{"formula": "diamond cubic Si", "sg": "Fd-3m", "case": "interstitial Tc, charge -1, spin 1, about Td symmetry, nucleus: Tc with 10 Si at 2.44 to 2.72 Å, part of the defect and with the most spin", "xc": "HSE06", "remark": "not checked against measurements; sensitive to the k-mesh", "quadrupole coupling eQVzz/h of ⁹⁹Tc [MHz]": 0.00}